First-principles data

the reaction MoBr4(g) + 4/3 (CH3)3CNH2(g) → Mo(s) + 4/3 CH3C(CH2)CH3(g) + 2/3 N2(g) + 4 HBr(g) by ωB97M(2) with measured sublimation enthalpies (remark: the same calculation in ωB97M-V missed its lab check) -> Δ_rH(298 K) 1.71 eV
reaction Ru(CH2CHCHCH2)(PhEt)(g) + 24 O3(g) → Ru(s) + 12 CO2(g) + 8 H2(g) + 24 O2(g), PhEt: ethylbenzene by ωB97M(2) with measured sublimation enthalpies (remark: the same calculation in ωB97M-V missed its lab check) -> Δ_rH(298 K) -94.18 eV